DFT results

formula; symmetry; theory; result
BiScO3; P3m1; LAK; formation energy -2.39 eV/atom
costibite CoSbS; Pmn21, no. 31; LDA; density of states within about 0.2 eV of the Fermi level 0.179 states/eV per atom